First-principles data

cubic SiC in F4̄3m, cubic, C knock-on, primary knock-on atom with 4 bonds to Si, initial kinetic energy 29.7 eV, directed along [-0.08 -1 -0.75], 33° from head-on with a bonded neighbor, aimed 0.5 Å wide of the C atom 3.0 Å ahead, one 184-atom simulation at 0 K | r2SCAN (remark: not checked against measurements) | stored energy E_stored of the displacement damage after structural relaxation: 6.41 eV
Al₂O₃, O knock-on, corundum lattice, primary knock-on atom with 4 bonds to Al, 190-atom simulation cell at 0 K, initial velocity along [-0.23 1 -0.77 0.51], 55° off the direction of a bond partner, impact parameter 0.7 Å for the O atom 2.6 Å ahead, one run at a recoil energy of 39.1 eV | PBEsol on r²SCAN geometries (remark: not checked against measurements) | stored energy E_stored of the displacement damage after structural relaxation: 10.63 eV